We ran DFT-r2SCAN on the (11$\bar{2}$0) Au3 Cu1 Mg4 surface (R$\bar{3}$m) (11.4 Å thin film) and found that its WF is 4.03 eV.